{"compound": "4H-carborundum", "system": "Va_Si-mediated S_Si diffusion, q = +1, unpaired electrons: 1", "method": "RPA+ on r2SCAN's orbitals", "remark": "r2SCAN's gap at that k-point is only 0.27 eV in one structure, and the RPA is unsure at small gaps; The program warned of lost_moment; this method missed its lab check", "migration barrier (within the (0 0 1) plane) [eV]": 6.15}
{"compound": "Ga2O3", "system": "K migration by the interstitial mechanism, β-phase, charge +1", "method": "hybrid DFT (HSE06)", "remark": "this method missed its lab check", "migration barrier (along [0 1 0]) [eV]": 0.42}
{"compound": "monoclinic hafnium(IV) oxide", "system": "vacancy-mediated oxygen self-diffusion, q = +2", "method": "hybrid DFT (HSE06)", "remark": "not checked against measurements", "migration barrier (one hop, over the shortest distance, 2.53 Å) [eV]": 0.80}
{"compound": "diamond-cubic germanium", "system": "interstitial phosphorus diffusion, q = +1", "method": "RPA+ on r2SCAN's orbitals", "migration barrier (in all three dimensions) [eV]": 0.34}
{"compound": "Si", "system": "Al migration by the interstitial mechanism, diamond-cubic, charge +1", "method": "CCSD(T) embedded in RPA+", "remark": "The program warned of gap_may_close; The program warned of embedding_orbital_count_uncertain and gap_may_close", "migration barrier (at least along [1 0 -1]) [eV]": 1.23}
{"compound": "wurtzite gallium mononitride", "system": "interstitial magnesium diffusion, q = +2", "method": "DFT (r2SCAN)", "remark": "this method missed its lab check", "migration barrier (in all three dimensions) [eV]": 2.07}
{"compound": "GeO2", "space_group": "P42/mnm", "system": "La migration by the vacancy mechanism, rutile, on Ge's site, paired with a vacancy of Ge, charge -5", "method": "hybrid DFT (HSE06)", "migration barrier (along [0 0 1]) [eV]": 2.70, "top of the highest hop in which the guest moves [eV]": 1.24}
{"compound": "bcc elemental tantalum", "space_group": "Im-3m", "system": "interstitial helium diffusion", "method": "DFT (r2SCAN)", "migration barrier (in all three dimensions) [eV]": 0.10}
{"compound": "Nb", "space_group": "Im-3m", "system": "Pd migration by the vacancy mechanism, bcc, on Nb's site, paired with a vacancy of Nb", "method": "DFT (r2SCAN)", "migration barrier (in all three dimensions) [eV]": 1.17, "top of the highest hop in which the guest moves [eV]": 1.17, "activation energy of diffusion [eV]": 3.75, "vacancy formation energy [eV]": 2.82, "solute-vacancy binding energy (positive if they attract) [eV]": 0.24}
{"compound": "θ-aluminum(III) oxide", "system": "Va_Al-mediated Ga_Al diffusion, q = -3", "method": "DFT (r2SCAN)", "remark": "this method missed its lab check", "migration barrier (along [0 1 0]) [eV]": 2.56}
{"compound": "GaP", "system": "Cr migration by the interstitial mechanism, zinc-blende, charge +1, unpaired electrons: 5", "method": "RPA+ on HSE06's orbitals", "migration barrier (in all three dimensions) [eV]": 0.75}
{"compound": "wurtzite zinc monoxide", "space_group": "P6_3mc", "system": "interstitial copper diffusion, q = +1", "method": "DFT (r2SCAN)", "migration barrier (within the (0 0 1) plane) [eV]": 0.47, "upper bound on the migration barrier (in all three dimensions) [eV]": 0.80}
{"compound": "ordered crystalline indium gallium zinc oxide", "space_group": "P2/m", "system": "interstitial zirconium diffusion, q = +4", "method": "hybrid DFT (HSE06)", "remark": "In r2SCAN a form with the displaced host atom further from the guest, or the host further rearranged, lies up to 0.9 eV below the lowest compact form", "migration barrier (along [0 1 0]) [eV]": 1.61}
{"compound": "ordered zinc-blende Si0.5Ge0.5", "system": "interstitial zinc diffusion, q = +2", "method": "CCSD(T) embedded in RPA+", "remark": "The region's orbitals weren't clearly set apart from the rest in both structures, so the two regions may not be alike; The program warned of embedding_orbital_count_uncertain", "migration barrier (in all three dimensions) [eV]": 0.33}
{"compound": "rhombohedral lithium metatantalate", "space_group": "R3c", "system": "interstitial manganese diffusion, q = +2, unpaired electrons: 5", "method": "hybrid DFT (HSE06)", "migration barrier (in all three dimensions) [eV]": 2.50}
{"compound": "monoclinic zirconium(IV) oxide", "system": "Va_O-mediated F_O diffusion, q = +1", "method": "RPA+ on r2SCAN's orbitals", "remark": "this method missed its lab check", "migration barrier (within the (1 0 0) plane) [eV]": 2.57}